Computed values

formula & system & theory & remark & surface-normal component of the infrared intensity per cell [km/mol] \\
\hline
otherwise H-covered Si(110) & band of the antisymmetric stretch of H bonded to two Si (one mode per cell) at the reacting site after the step SiH2Cl* → SiH* + HCl(g) (at two bonded surface atoms (Si-SiH2Cl and Si-H)), 1.3 nm² cell & rev-vdW-DF2 & not checked against measurements; the product may have lower forms & 54 \\